Calculated properties

PET-MAD-S 1.6 (machine-learned potential) predicts that Ag8Al3Ga3 in Pm has a transverse elastic wave velocity in the polycrystal of 1.655 km/s and an elastic Debye temperature θD of 217.1 K.

PET-OMat-S (machine-learned potential) gives K2Sb2STe2Se in P1 a transverse elastic wave velocity in the polycrystal of 1.223 km/s and an elastic Debye temperature θD of 120.4 K.